DFT results

bilayer of WSSe (Se-W-S from the bottom) on MoSSe (S-Mo-Se from the bottom) sliding from AbA BaB to AbA CbC stacking, anion positions in capital letters, lowest plane first, strained to remove the lattice mismatch; r²SCAN+rVV10 (remark: not checked against measurements); 2D ferroelectric polarization (half the magnitude of the out-of-plane dipole change per area on switching) 0.015 pC/m; interlayer binding energy (BE) for the stacking sequence AbA BaB 22.02 meV Å⁻²; activation barrier E$_a$ for lateral sliding from the AbA BaB stacking order 26.93 meV per unit cell; activation energy per unit area for sliding away from the AbA BaB registry 2.969 meV Å⁻²; sliding barrier height (initial stacking AbA CbC) 2.22 meV per unit cell; ideal interlayer shear strength for sliding from AbA BaB stacking 603 MPa